DFT results

Formula, Space group, System, Method, Remark, Surface energy [J/m²]
HgSbAs, R3m, "(11-20) surface, 9.7 Å film", TM, doubtful: it includes the strain energy of another functional's geometry, 0.38